DFT results

| Crystal | Symmetry | Case | Functional | Remark | Result |
|---|---|---|---|---|---|
| InGaZnO4 with an amorphous structure | - | O atom (neighbours Ga at 1.85 Å (which has 4 O), Zn at 2.10 Å (4 O), Zn at 2.14 Å (5 O), In at 2.22 Å (4 O); 2.32 Å from the defect) at an O vacancy (charge 0; the missing O was bonded to 2 In, 1 Ga and 1 Zn; nearest metals In at 2.0 Å, In at 2.1 Å, Ga at 2.4 Å, Zn at 2.4 Å and In at 3.2 Å), 1 eV broadening, energy scale calibrated to ZnO's measured peak | LAK with a full core hole on r²SCAN geometries | such values missed their lab check; a learned potential made the glass | onset energy of the oxygen K-edge NEXAFS spectrum at the 0.25 Mb level 531.86 eV; O K-edge absorption centroid position in the 528–548 eV window 538.28 eV; 1st peak energy in O K-XANES (of 3 peaks) 534.7 eV; hν at the 2nd of 3 O K-edge absorption maxima 538.7 eV; O K-edge XANES peak position (peak 3 of 3) 542.9 eV |
| Mg at the Σ5 twist boundary on the (001) plane of bcc Mo | - | substituting for Mo, 2.01 solute atoms per nm² | PBEsol + Landauer transport | the same calculation in r2SCAN missed its lab check on pure metals' clean boundaries; may not be converged | segregation-induced change in GB specific resistance 0.020 fΩ m²; Sharvin-corrected specific resistance 1.09 fΩ m²; average reflection probability R 58.1 %; Landauer G/A 0.5330 ×10¹⁵ S/m² |
| wurtzite AlN co-doped with Mg (16.7% of cation sites) and Ti (16.7% of cation sites) | - | stress-free, one quasi-random Al32Mg8Ti8N48 cell | LDA | - | c-axis longitudinal speed of sound under open-circuit conditions 9.12 km s⁻¹ |
| Sr-doped polar orthorhombic Hf0.75Zr0.25O2 (Pca2₁) with Sr on 3.12% of cation sites and charge-compensating vacancies on 1.56% of O sites | - | stress-free, one quasi-random Hf23Zr8SrO63 cell | HSE06 | not checked against measurements | theoretical band-gap energy (counting any defect levels) 5.17 eV |
| β-Si3N4(0001) with 6.0 NH2/nm² and 6.0 NH/nm² | - | band of the Si-N stretch of NH2 bonded to Si (mixed with the motion of the slab's own bonds; 3 modes per cell) at the reacting site after the step N-H* + MoF6 → N-MoF5* + HF, 1.5 nm² cell | r²SCAN+rVV10 | the product may have lower forms | mean bond length ⟨r⟩ of the stretching bonds 1.714 angstrom; Cartesian interatomic force constant along the bond 21.8 eV/Å²; band composition (share of the assigned motion) 63 % |
| Al in place of Hf paired with a vacancy of O at the 180° domain wall on (010) in polar orthorhombic (Pca21) HfO2 | - | with the tetragonal pattern reversed and the polar layers in register, which is locally Pbca, charge +1, defect at (0, 0, 0) and (0.25, -0.25, 0.25) of the non-polar parent's cell, 3-fold O site, one defect per 53 Å² of wall, wall moving with oxygen crossing the cation plane | PBEsol on r²SCAN+rVV10 geometries | not checked against measurements | intrinsic domain-wall motion barrier (no defect) for the same wall area 0.806 eV |
| clean W(110) | - | etch step HBr(g) → Br (on 3 W) + H (on 3 W) (HBr breaking its H-Br bond), 1.13 nm² cell | rev-vdW-DF2//r²SCAN+rVV10 | not checked against measurements | binding energy of the reactant on the surface before reaction (negative if bound) -0.44 eV; ΔE_rxn (separated reactants → product) -2.91 eV |
| gas-phase dissociative electron attachment e⁻ + MoCl4(PMe3)2 → MoCl4(PMe3)⁻ + PMe3 | - | - | ωB97M-V//ωB97X-D3(BJ) | not checked against measurements | 0 K thermochemical limit for the reaction -1.49 eV |
| silicon | - | Sn_Si–Si_i center, net spin 1 μB at charge +1 and 0 μB at charge 0, in a metastable form at charge +1 | HSE06 + one-dimensional multiphonon theory | one charge is never the lowest (negative U); it has rearranged away from the named sites; the pair isn't bound at some charges; one vibration describes it poorly; from an extrapolated curve; such values missed their lab check badly, and real capture can be far faster | σ_p (direct multiphonon, 300 K, q = 0) 2.2e-15 cm²; σ_p (direct multiphonon, 150 K, q = 0) 9.3e-16 cm²; σ_p (direct multiphonon, 450 K, q = 0) 3.6e-15 cm²; nonradiative hole capture coefficient at room temperature, direct multiphonon emission, for a centre initially in charge state 0 3.4e-08 cm³/s; apparent activation energy E_σ for hole capture at charge 0, from the cross-section near 300 K 0.03 eV |
| CHCCHCO adspecies on the Si termination of CoSi2(111) | - | - | rev-vdW-DF2 | this method missed its lab check | adsorbate binding energy (negative = attractive) -3.16 eV; formation energy (gas-phase references: CH4, H2O, H2) 5.42 eV |
| Mg-doped polar orthorhombic Hf0.5Zr0.5O2 (Pca2₁) with Mg on 3.12% of cation sites and charge-compensating vacancies on 1.56% of O sites | - | (111) film at +3% biaxial strain, one quasi-random Zr16Hf15MgO63 cell, uniform polarization reversal with the polar and spacer layers swapping roles | r2SCAN | not checked against measurements | energy of the switched state relative to the initial state, with the dopant sites unchanged 7.0 meV per formula unit; P_s along c (ΔP/2) 37.0 μC/cm2 |
| Ru_Si in δ-Ni2Si(100) (Ni termination, depth 3.1 Å) | - | axes b < a < c | BEEF-vdW on rescaled rev-vdW-DF2 geometries | the same calculation in rev-vdW-DF2 missed its lab check on pure metals; the clean slab may be magnetic; a whole plane shifted sideways, so it may depend on the slab's size | substitution energy of Ru for Si relative to bulk Ru and bulk Si 2.90 eV |
| Al(CH3O)Cl* dissociation to AlCl* + CH3O* on Al3Ta(110)-Al | - | - | rev-vdW-DF2 | this method puts whole depositions too far uphill | energy of reaction with all species adsorbed separately 0.73 eV |
| additional ruthenium atom in the amorphous Si2N2O matrix | - | charge +2, Fermi level at mid-gap, mean over cells' lowest sites | HSE06 on r²SCAN geometries | not checked against measurements; a learned potential made the glass; the guest binds to a flaw of the glass in some cells | formation energy with μ_Ru set to the energy of an isolated Ru atom -0.88 eV |
| aqueous cleavage of the Si-O bond of SiH2(OH)-OSiH3 (a cluster model of hydrogen silsesquioxane) by acid hydrolysis with H3O⁺ | - | 3 further explicit waters, etchant at 1 mol/L, associative path | DLPNO-CCSD(T)/CBS//B3LYP-D4 plus ωB97M-V/SMD solvation | this method missed its lab check; the change with temperature is unreliable; probably too high, as the hydronium must stay beside the bond | log10 of the per-bond transition state theory rate in s⁻¹ at 80 °C in 1 M etchant -1.2; log10 of the per-bond transition state theory rate in s⁻¹ at 160 °C in 1 M etchant -0.4 |
| reaction AlCpCl2* → AlCpCl* + Cl* on Al-terminated θ-CuAl2(001) | - | - | harmonic transition-state theory on r²SCAN+rVV10//rev-vdW-DF2 | the same calculation in rev-vdW-DF2 missed its lab check on barriers; the saddle has no imaginary mode on a rigid slab | log10(k_1/s⁻¹), forward step, T = 200 °C 8.0; log10(k_1/s⁻¹), forward step, T = 300 °C 8.4; log10(k_1/s⁻¹), forward step, T = 400 °C 8.7; log₁₀(k_−1/s⁻¹), reverse step, per site with θ = 1 for each reacting adsorbate, T = 300 °C 8.9; common logarithm of the reaction probability per molecule striking the surface from the gas at 300 °C 0.0 |
| reaction SiN(C(CH3)(NCH(CH3)2))(CH(CH3)2)* → iPr-amd* + Si* on Co(0001) | - | iPr-amd: N,N'-diisopropylacetamidinate | optB88-vdW//rev-vdW-DF2 | the same calculation in rev-vdW-DF2 missed its lab check; the barrier may be far too high, as the path may not begin at the reactant's lowest pose | activation energy from the adsorbed reactant 0.57 eV |
| RhCl(PF3)2 on CH3-precovered Rh(111) (6.4 CH3/nm²) | - | 1.57 nm² cell | r²SCAN+rVV10//rev-vdW-DF2 | the same calculation in rev-vdW-DF2 missed its lab check on clean surfaces; it may split as it lands; the slab's lower magnetic state isn't used | weakening of adsorption relative to the clean surface (positive if weaker) 0.78 eV |
| Ni-rich planar antiphase boundary with habit plane (1 1 1) and shift vector 1/2[1 -1 1] in NiAl with the CsCl structure | - | - | LAK + Landauer transport | the same calculation in r2SCAN missed its lab check on pure metals' clean boundaries | Sharvin-corrected specific resistance 0.292 fΩ m²; average reflection probability R 23.9 %; Landauer G/A 0.8197 ×10¹⁵ S/m² |
| electron-impact dissociative attachment of ZrF4(OH2) gas forming ZrF3(OH2) and F⁻ | - | - | r²SCAN-D4//ωB97X-D3(BJ) | not checked against measurements | 0 K thermochemical limit for the reaction 3.43 eV |
| the first intermediate in the aqueous cleavage of the Ti-O bond of Ti(OH)3-OTi(OH)3 (a cluster model of TiO2) by HF with H3O⁺ | - | 3 further explicit waters, etchant at 1 mol/L, its parts already together, a path on which the metal first binds the new group; at this point: with the bond whole and a new group other than water on the metal | ωB97M-V/SMD//B3LYP-D4 | - | Wiberg bond index (WBI) for the Ti-O bond to the departing group 0.95; IAO atomic charge at the Ti centre 1.53 e; q_IAO(leaving O) -0.69 e; Ti-F WBO (newly formed bond) 0.76 |
| IrSi | Pnma | free-standing 0.42 nm thick (101) film, 6 atomic layers, both faces Ir-terminated and cut 0.21 Å above the next Si layer, 300 K, current along [010] | PBEsol on rescaled r²SCAN geometries | not checked against measurements; partly reconstructed from the ideal cut | width-normalized ballistic conductance 3.21 G₀/nm; ballistic conductance per unit cross-sectional area 0.600 ×10¹⁵ S/m²; (G_bal/A)/(G_bal/A)_bulk 0.865; relative conductivity σ/σ_bulk (constant-τ approximation, same τ for both) 0.792 |
| (101)-oriented α-cristobalite SiO2 with a single-silanol surface concentration of 4.9 × 10¹⁴ cm⁻² | - | N atom (in a molecule with no bond to the surface; bonded to 2 C and Sn) of intact adsorbed Sn(NMe2)4, coverage 0.61 per nm² | r²SCAN+rVV10 | - | r(N-C) 1.45 angstrom; r(N-Sn) 2.03 angstrom; z coordinate relative to the highest non-hydrogen atom of the slab without adsorbate 4.6 angstrom |
| Dy2O3 | Ia-3 | interstitial Cl | r2SCAN | the guest may have taken a host atom's site | Bader charge of the Cl atom in charge state 0 -0.74 e; Bader charge of the Cl atom in charge state -1 -0.74 e |
| single Pd adatom on free-standing pristine monolayer 1H-MoS2 under 6% biaxial tensile strain | - | where it lands, in a periodic sheet of 81 atoms | HSE06+rVV10 on r²SCAN+rVV10 geometries | - | HOMO level, with the atom-side vacuum level as zero -5.90 eV; lowest unoccupied eigenvalue aligned to the electrostatic vacuum potential on the atom's side -5.09 eV |
| Cl at the coincidence interface of Cu(111) with Ti-terminated TiN(111) | - | substituting on the most compressed Cu site, one solute atom per 0.66 nm², matched at 4:3 surface cells, rotated by 30°, TiN strained by -2.4% and -2.4% | r2SCAN | not checked against measurements; an idealized interface, with no sites tried inside the TiN | solute segregation energy, referenced to a substitutional site in bulk Cu (negative values favour segregation) 0.01 eV |
| the gas-phase dissociative electron attachment e⁻ + RhO(OH)2 → RhO(OH)⁻ + OH | - | - | B2GP-PLYP-D3(BJ)//ωB97X-D3(BJ) | not checked against measurements | 0 K thermochemical limit for the reaction 0.90 eV |
| clean Cu(111) | - | surface Cu atom (bonded to 9 Cu, and to S of the adsorbate; 0.1 Å above the adsorbate-free surface's top heavy atom) beside intact adsorbed EtSH, coverage 1.14 per nm² | r²SCAN ΔSCF on r²SCAN+rVV10 geometries | its lab check passed, but had no case like this | E_B(Cu 2p3/2) (E_F = 0, calibrated to one experimental line) 932.79 eV; Cu 2p3/2 BE shift from the substrate signal -0.01 eV; initial-state contribution to the Cu 2p3/2 core-level shift relative to the substrate peak 0.06 eV; relaxation contribution to the Cu 2p3/2 chemical shift with respect to the substrate peak -0.07 eV |
| 5-layer stack of WSe2 in AbA CaC AbA CaC AcA stacking | - | sites lettered from the bottom, anions in capitals | r²SCAN+rVV10 | not checked against measurements | difference in mean electrostatic potential at the atomic sites (layer 2 minus layer 1, counted from the bottom) 53.5 mV; interlayer charge transfer (electrons moving from layer 1 up to layer 2) -1.51 ×10¹² cm⁻²; difference in mean electrostatic potential at the atomic sites (layer 3 minus layer 2, counted from the bottom) -46.1 mV; interlayer charge transfer (electrons moving from layer 2 up to layer 3) 1.48 ×10¹² cm⁻²; difference in mean electrostatic potential at the atomic sites (layer 4 minus layer 3, counted from the bottom) 46.4 mV; interlayer charge transfer (electrons moving from layer 3 up to layer 4) -1.46 ×10¹² cm⁻² |
| clean Ge0.875Sn0.125(001)-2×1, strained to the lattice of Ge (−1.9%) | - | reaction SiH4(g) → SiH3* + H* (dissociative adsorption) at the two atoms of one dimer (bare Ge and bare Ge), 2.56 nm² cell | rev-vdW-DF2//r²SCAN+rVV10 | not checked against measurements; one random arrangement of the alloy | pre-reaction adsorption energy, negative when bound -0.28 eV; reaction energy ΔE, separated reactants → product -1.12 eV |
| aqueous GeH2(SiH3)-SiH3 + OH⁻ reaction (Ge–Si cleavage, SiGe cluster model) | - | 3 further explicit waters, etchant at 1 mol/L, direct path with no adduct | ωB97M-V/SMD//B3LYP-D4 | this method missed its lab check; no saddle was found, so a constrained structure stands in for it | electronic energy of the first transition state relative to the separated reactants (Ge-O forms, Ge-Si breaks and H transfer) 59.9 kJ/mol |
| bare Ru(0001) | - | surface Ru atom (bonded to 9 Ru, and to Sn of the adsorbate; level with the adsorbate-free surface's top heavy atom) beside reacted Sn(NMe2)4 (split into C6H18N3Sn (on Ru) and C2H6N (on Ru)), coverage 0.99 per nm² | r²SCAN ΔSCF on r²SCAN+rVV10 geometries | its lab check passed, but had no case like this; other products may be lower | E_B(Ru 3d5/2) (E_F = 0, calibrated to one experimental line) 279.63 eV; Ru 3d5/2 BE shift from the substrate signal -0.36 eV; initial-state contribution to the Ru 3d5/2 core-level shift relative to the substrate peak -0.37 eV; relaxation contribution to the Ru 3d5/2 chemical shift with respect to the substrate peak 0.01 eV |